Computed values

Compound & System & Theory & Remark & Binding energy of occupied level 12 (counted from the highest, with levels of like energy grouped) [eV] & Binding energy of occupied level 13 (counted from the highest, with levels of like energy grouped) [eV] & Binding energy of occupied level 14 (counted from the highest, with levels of like energy grouped) [eV] & Binding energy of occupied level 15 (counted from the highest, with levels of like energy grouped) [eV] \\
\hline
gaseous Ge(SiCl3)Cl3 & name: trichloro(trichlorosilyl)germane & G0W0@ωB97X-D3(BJ)//ωB97X-D3(BJ) & not checked against measurements & 25.2 & 26.0 & 26.4 & 27.1 \\
gaseous AsMe2(NCO) & name: (isocyanato)dimethylarsine & G0W0@ωB97X-D3(BJ)//ωB97X-D3(BJ) & not checked against measurements & 22.7 & 23.9 & 28.5 & 33.5 \\